First-principles data

According to HSE06, a gallium dopant on a silicon site neighboring the fluorine interstitial (Ga_{Si}–F_{i}) in 4H-SiC (4H polytype, charge -1, spin 1/2, on the hexagonal site of Si, about C1 symmetry, nucleus: C with 3 Si at 1.83 to 1.89 Å, with the most spin) (remark: this charge is never the stable one) has an isotropic ¹³C hyperfine coupling a of 61.2 MHz, an axial ¹³C hyperfine coupling b (A∥ = a + 2b) of 57.2 MHz, a net spin on the atom (in its Voronoi cell) of 0.621 electrons, a net s spin on the atom (in its PAW sphere) of 0.020 electrons and a net p spin on the atom (in its PAW sphere) of 0.320 electrons.